With HSE06 on r²SCAN geometries, we obtain for an O atom (bonded to 1 In and 2 Ga; 3.16 Å from the defect) at an O vacancy (charge +2; the missing O was bonded to 2 Ga and 1 Zn; nearest metals Ga at 2.2 Å, Zn at 2.3 Å, Ga at 2.6 Å, Zn at 3.0 Å and Ga at 3.3 Å) in amorphous InGaZnO4 of low density (5.24 g/cm³) (remark: such values missed their lab check; a learned potential made the glass; the structure isn't a minimum in HSE06; includes a lasting rearrangement of the glass) a quadrupole coupling C_Q of ¹⁷O of 6.64 MHz.